First-principles data

When a Ga atom (bonded to 5 O; 3.67 Å from the defect) at an O vacancy (charge 0; the missing O was bonded to 2 Ga and 1 Zn; nearest metals Ga at 1.6 Å, Zn at 1.6 Å, Ga at 1.7 Å, Zn at 3.1 Å and In at 3.3 Å) in amorphous InGaZnO4 is calculated with HSE06 on r2SCAN geometries (remark: such values missed their lab check; a learned potential made the glass), the ⁷¹Ga quadrupole coupling constant (C_Q) is 23.6 MHz.